PBEsol gives randomly placed Zr vacancies in Al3Zr (I4/mmm) (D023 structure, 5.8 per 100 lattice sites, or 23% of the Zr sites) a typical spacing from one zirconium atom to the closest other zirconium atom of 3.93 Å, a typical distance d(Zr–Al) to the closest Al atom of 2.80 Å and a typical spacing from one aluminum atom to the closest other aluminum atom of 2.78 Å.